Relaxed structures from a DFT study of C on O's site in HfO2 (Pca21)

They can include metastable forms and reference structures, such as a clean host or a free molecule. Learned potentials proposed many of the starting structures, and made any amorphous part.

A periodic cell (CHf48O95, charge -2), relaxed in HSE06:
144
Lattice="-5.2461 -10.0602 5.0588 -5.2461 5.0301 -10.1176 5.2461 -5.0301 -10.1176" pbc="T T T"
Hf -0.172 -1.202 -17.664
O -1.416 -4.875 -16.456
O -1.409 0.209 -16.43
O -0.723 -2.145 -15.882
Hf -2.46 -6.202 -15.172
Hf -2.437 -1.189 -15.168
Hf 0.227 -3.94 -15.118
O -3.883 -5.242 -13.913
O -1.332 -4.78 -13.92
O -3.836 -0.193 -13.908
O -1.21 0.205 -13.911
O -4.549 -7.894 -13.361
O -1.911 -7.203 -13.395
O -4.551 -2.873 -13.368
O 0.729 -2.748 -13.394
O -1.946 -2.133 -13.324
Hf -0.132 -6.148 -12.681
Hf -2.802 -3.862 -12.655
Hf 2.407 -3.911 -12.661
Hf -2.789 1.17 -12.655
Hf -2.787 -8.876 -12.648
Hf -5.417 -6.202 -12.646
Hf -0.172 -1.157 -12.643
O -4.039 -10.222 -11.386
O -1.414 -9.876 -11.381
O -4.025 -5.214 -11.384
O 3.839 -4.861 -11.372
O -1.4 -4.822 -11.38
O -4.026 -0.19 -11.402
O -1.412 0.213 -11.371
O 1.206 -5.228 -11.277
O -3.325 -7.872 -10.842
O -5.938 -7.185 -10.827
O -0.704 -7.2 -10.768
O -3.329 -2.859 -10.827
O 1.891 -2.851 -10.799
O -5.944 -2.169 -10.833
O -0.703 -2.154 -10.83
O -3.329 2.172 -10.85
Hf -2.462 -11.255 -10.109
Hf -5.067 -8.878 -10.117
Hf 0.17 -8.882 -10.113
Hf -2.426 -6.197 -10.115
Hf 2.787 -6.199 -10.099
Hf -5.065 -3.855 -10.111
Hf 0.17 -3.845 -10.091
Hf -2.449 -1.172 -10.126
Hf -5.075 1.169 -10.131
O -3.823 -10.209 -8.861
O -6.447 -4.84 -8.85
O -3.844 -0.187 -8.898
O -6.465 0.192 -8.863
O -1.22 0.184 -8.854
O -1.211 -9.862 -8.846
O -3.828 -5.212 -8.846
O 1.413 -5.222 -8.805
O 4.035 -4.854 -8.836
O -1.212 -4.838 -8.836
O -1.9 -12.246 -8.345
O -4.538 -7.878 -8.3
O 0.701 -7.9 -8.286
O -7.154 -7.194 -8.3
O -1.926 -7.185 -8.28
O 3.319 -7.204 -8.284
O -4.541 -2.861 -8.304
O 0.706 -2.859 -8.28
O -7.168 -2.177 -8.324
O -1.925 -2.17 -8.312
O -4.542 2.177 -8.346
Hf -0.189 -11.251 -7.593
Hf -2.789 -8.88 -7.583
Hf 2.452 -8.897 -7.575
Hf -5.41 -6.195 -7.578
Hf -0.166 -6.203 -7.576
Hf -8.037 -3.854 -7.579
Hf 2.455 -3.859 -7.566
Hf -2.797 -3.845 -7.562
Hf -5.423 -1.168 -7.596
Hf -0.185 -1.178 -7.565
Hf -2.802 1.168 -7.601
O -4.02 -0.179 -6.42
O 1.202 -10.255 -6.324
O -4.034 -10.238 -6.323
O -1.417 -9.881 -6.321
O -9.279 -5.224 -6.321
O -4.036 -5.217 -6.312
O 1.211 -5.22 -6.305
O -1.413 -4.852 -6.319
O -6.659 -4.846 -6.321
O -1.399 0.221 -6.323
O -3.352 2.216 -5.858
O -0.714 -12.237 -5.773
O -3.329 -7.894 -5.764
O 1.912 -7.905 -5.761
O -5.944 -7.196 -5.773
O -0.707 -7.209 -5.771
O -8.59 -2.864 -5.778
O -3.335 -2.87 -5.758
O 1.942 -2.868 -5.755
O -5.968 -2.188 -5.802
O -0.67 -2.189 -5.807
Hf 0.16 -13.934 -5.054
Hf -2.465 -11.247 -5.054
Hf 0.16 -8.902 -5.059
Hf -7.701 -6.204 -5.054
Hf -2.453 -6.206 -5.052
Hf -5.082 -8.887 -5.048
Hf -5.072 -3.836 -5.029
Hf 0.165 -3.849 -5.049
Hf -2.497 -1.125 -5.017
O -3.845 -10.253 -3.793
O -1.231 -9.871 -3.791
O -9.074 -5.211 -3.795
O -3.833 -5.246 -3.79
O -6.466 -4.851 -3.796
O -1.206 -4.867 -3.8
C -3.885 -0.216 -3.775
O -1.147 0.158 -3.786
O -7.154 -7.203 -3.264
O 0.728 -2.862 -3.252
O -1.864 -2.239 -3.252
O -1.919 -12.229 -3.237
O -4.545 -7.899 -3.237
O -1.92 -7.209 -3.241
O -4.579 -2.948 -3.171
Hf -2.798 -8.894 -2.525
Hf -5.42 -6.201 -2.524
Hf -0.165 -6.208 -2.533
Hf -2.803 -3.856 -2.522
Hf -0.174 -1.189 -2.521
O -4.023 -10.256 -1.26
O -1.403 -9.867 -1.263
O -4.029 -5.238 -1.254
O -1.403 -4.853 -1.272
O -3.321 -7.899 -0.718
O -5.942 -7.195 -0.717
O -3.312 -2.878 -0.694
O -0.711 -2.176 -0.71
Hf -2.445 -11.231 0.01
Hf -5.08 -8.894 0.005
Hf -2.458 -6.205 -0.002
O -3.809 -10.245 1.269
O -3.836 -5.227 1.272
O -4.532 -7.891 1.812
